First-principles data

Task: estimate the PBEsol result for Sr2TiBiO6 in No. 123 (remark: doubtful).
Answer: electronic DOS in a window of about ±0.2 eV centered on the Fermi energy 0.064 states/eV per atom

Q: What does revPBE give for Si7C in P-43m (remark: doubtful)?
A: The electronic DOS in a window of about ±0.2 eV centered on the Fermi energy is 0.043 states/eV per atom.

Task: estimate the PBE result for a nanosheet of PdTaNbSe6 (+4.8% biaxial strain in its plane).
Answer: electronic DOS in a window of about ±0.2 eV centered on the Fermi energy 0.159 states/eV per atom, E_strained − E_unstrained 44.61 meV per atom and average in-plane stress (tensile positive) 3.628 N/m

Q: What does LDA (VWN) give for CdHf5 in No. 189?
A: The electronic DOS in a window of about ±0.2 eV centered on the Fermi energy is 0.804 states/eV per atom.

Task: estimate the optB88-vdW result for CuPdNiGa in F-43m.
Answer: electronic DOS in a window of about ±0.2 eV centered on the Fermi energy 0.532 states/eV per atom and mean Fermi speed 5.705 10⁵ m/s

Task: estimate the LDA result for Ga-II in No. 220.
Answer: electronic DOS in a window of about ±0.2 eV centered on the Fermi energy 0.412 states/eV per atom

Q: What does PBEsol give for LiCuInS3 in No. 44 (at 6 GPa)?
A: The electronic DOS in a window of about ±0.2 eV centered on the Fermi energy is 0.326 states/eV per atom.

Q: What does PBE give for CsCl-type SiRu in Pm-3m (remark: doubtful)?
A: The electronic DOS in a window of about ±0.2 eV centered on the Fermi energy is 0.117 states/eV per atom.

Task: estimate the LDA result for WGe2 in No. 139.
Answer: electronic DOS in a window of about ±0.2 eV centered on the Fermi energy 0.295 states/eV per atom and mean Fermi speed 4.708 10⁵ m/s

Q: What does AM05 give for AuAg3In3Ga in No. 38 (-3% biaxial strain in the (010) plane, other dimensions held)?
A: The electronic DOS in a window of about ±0.2 eV centered on the Fermi energy is 0.295 states/eV per atom, the E_strained − E_unstrained is 22.22 meV per atom and the mean in-plane stress σ_∥ (positive = tensile) is -6.357 GPa.

Q: What does PBEsol give for MgLa2Ni2 in No. 127 (-1% biaxial strain in the (001) plane) (remark: doubtful)?
A: The electronic DOS in a window of about ±0.2 eV centered on the Fermi energy is 0.729 states/eV per atom and the E_strained − E_unstrained is 0.692 meV per atom.

Q: What does revPBE give for B2 TaW?
A: The electronic DOS in a window of about ±0.2 eV centered on the Fermi energy is 0.731 states/eV per atom and the mean Fermi speed is 6.760 10⁵ m/s.

Q: What does PBE give for Pt2PdNiSi4 in No. 6 (+2% biaxial strain in the (001) plane)?
A: The electronic DOS in a window of about ±0.2 eV centered on the Fermi energy is 0.242 states/eV per atom.

Task: estimate the PBEsol result for NbWCN in No. 25 (-1.5% biaxial strain in the (010) plane).
Answer: electronic DOS in a window of about ±0.2 eV centered on the Fermi energy 0.117 states/eV per atom, E_strained − E_unstrained 12.74 meV per atom and mean in-plane stress σ_∥ (positive = tensile) -13.06 GPa

Task: estimate the LDA result for WC in R3m (-3.6% biaxial strain in the (0001) plane).
Answer: electronic DOS in a window of about ±0.2 eV centered on the Fermi energy 0.354 states/eV per atom, mean Fermi speed 4.649 10⁵ m/s, E_strained − E_unstrained 64.23 meV per atom and mean in-plane stress σ_∥ (positive = tensile) -30.66 GPa

Q: What does PW91 give for CuInO2 in No. 156?
A: The electronic DOS in a window of about ±0.2 eV centered on the Fermi energy is 0.405 states/eV per atom and the mean Fermi speed is 1.941 10⁵ m/s.

Q: What does PBEsol give for D022 ZrAl3?
A: The electronic DOS in a window of about ±0.2 eV centered on the Fermi energy is 0.342 states/eV per atom and the mean Fermi speed is 5.932 10⁵ m/s.

Q: What does PBEsol give for Pt3Al in Pm-3m (-1.6% biaxial strain in the (001) plane)?
A: The electronic DOS in a window of about ±0.2 eV centered on the Fermi energy is 0.657 states/eV per atom, the mean Fermi speed is 3.917 10⁵ m/s, the E_strained − E_unstrained is 9.030 meV per atom and the mean in-plane stress σ_∥ (positive = tensile) is -6.191 GPa.

Q: What does PBEsol give for ScHg2SbO6 in No. 225 (remark: doubtful)?
A: The electronic DOS in a window of about ±0.2 eV centered on the Fermi energy is 0.202 states/eV per atom.

Task: estimate the revTPSS result for AlBNAs in No. 156 (remark: doubtful).
Answer: electronic DOS in a window of about ±0.2 eV centered on the Fermi energy 0.126 states/eV per atom

Q: What does r2SCAN give for V2H in C222?
A: The electronic DOS in a window of about ±0.2 eV centered on the Fermi energy is 0.641 states/eV per atom and the mean Fermi speed is 3.515 10⁵ m/s.

Task: estimate the PBEsol result for ordered Sr0.5Ca0.5CuO2 in No. 123 (-3% biaxial strain in the (110) plane, other dimensions held).
Answer: electronic DOS in a window of about ±0.2 eV centered on the Fermi energy 0.172 states/eV per atom and mean in-plane stress σ_∥ (positive = tensile) -10.28 GPa

Task: estimate the PBE result for HfZrNi6B in No. 99 (on the lattice of HfZrIr6B).
Answer: electronic DOS in a window of about ±0.2 eV centered on the Fermi energy 0.997 states/eV per atom

Task: estimate the SCAN result for ScCuCo2S4 in No. 123.
Answer: electronic DOS in a window of about ±0.2 eV centered on the Fermi energy 0.618 states/eV per atom, spin polarization ratio near the Fermi energy -34.04 % and largest local magnetic moment (spin contribution) 1.606 Bohr magnetons

Task: estimate the PBE result for Ti3AlO6 in No. 146 (on the lattice of Ti3GaO6).
Answer: electronic DOS in a window of about ±0.2 eV centered on the Fermi energy 0.571 states/eV per atom, spin polarization ratio near the Fermi energy 23.52 % and largest local magnetic moment (spin contribution) 0.580 Bohr magnetons

Task: estimate the PBEsol result for Hf2CN in R-3m (-1% biaxial strain in the (0001) plane).
Answer: electronic DOS in a window of about ±0.2 eV centered on the Fermi energy 0.226 states/eV per atom, E_strained − E_unstrained 4.302 meV per atom and mean in-plane stress σ_∥ (positive = tensile) -5.829 GPa

Task: estimate the rSCAN result for TiNbN2 in No. 12 (+0.75% uniaxial strain along [010]).
Answer: electronic DOS in a window of about ±0.2 eV centered on the Fermi energy 0.398 states/eV per atom, E_strained − E_unstrained 0.530 meV per atom and uniaxial stress σ (positive in tension) 2.745 GPa

Q: What does WC give for MoCrNi2 in No. 123 (+2.4% biaxial strain in the (001) plane) (remark: doubtful)?
A: The electronic DOS in a window of about ±0.2 eV centered on the Fermi energy is 1.228 states/eV per atom and the mean Fermi speed is 2.935 10⁵ m/s.

Q: What does r2SCAN give for Ta2VC3 in No. 164 (-2.4% uniaxial strain along [0001])?
A: The electronic DOS in a window of about ±0.2 eV centered on the Fermi energy is 0.394 states/eV per atom.

Q: What does PBE give for Ba2LiOsO6 in Fm-3m (+0.75% biaxial strain in the (111) plane)?
A: The electronic DOS in a window of about ±0.2 eV centered on the Fermi energy is 0.488 states/eV per atom, the spin polarization ratio near the Fermi energy is 37.62 %, the largest local magnetic moment (spin contribution) is 0.354 Bohr magnetons, the E_strained − E_unstrained is 0.691 meV per atom and the mean in-plane stress σ_∥ (positive = tensile) is 1.325 GPa.

Q: What does r2SCAN give for ordered Hf0.5Zr0.5Si in No. 26?
A: The electronic DOS in a window of about ±0.2 eV centered on the Fermi energy is 0.229 states/eV per atom.

Task: estimate the LDA result for SnS in P63mc.
Answer: electronic DOS in a window of about ±0.2 eV centered on the Fermi energy 0.114 states/eV per atom